Computed values

With RPBE//r2SCAN+rVV10, we obtain for the reaction O-Sn(NMe2)3* + O3 → O-Sn(NMe2)2(NMeCH2-OOOH)* (oxidant's insertion; following O-H* + Sn(NMe2)4 → O-Sn(NMe2)3* + HNMe2; the grafted Sn is bonded to one O and one OH of the surface) on hydroxylated rutile SnO2 (110) surface with terminal and bridging OH densities of 4.7 and 4.7 nm⁻² respectively (A = 1.29 nm² per surface cell) (remark: not checked against measurements; an electron probably moves on adsorption; sensitive to the slab's thickness; the starting surface has a lower form; the surface has already gained unpaired spins) an adsorption energy before reaction (negative if bound) of -0.16 eV.
Calculations on the point defect Ti_i in B1 PbSe with HSE06 (remark: a lower state may be missing; spin-orbit coupling matters here, and is left out; less sure for a partly filled d or f shell; this method missed its lab check) yield a transition level above valence band (+3/+2) of 0.70 eV and a transition level below conduction band (+3/+2) of 0.02 eV.